{"formula": "graphite (0001)", "case": "one impact of a neutral 5 eV Ar atom, incident at 45° from the normal, on a line that passes 1.90 Å from C at the top and 1.47 Å from C at the top, slab at 0 K", "xc": "r²SCAN molecular dynamics", "remark": "the total energy wasn't well conserved; one trajectory, not a mean", "highest recoil energy among the slab's carbon atoms [eV]": 0.32}